{"formula": "YFeCo3B", "sg": "P6/mmm", "xc": "r²SCAN", "mean atomic volume [Å3/atom]": 12.6}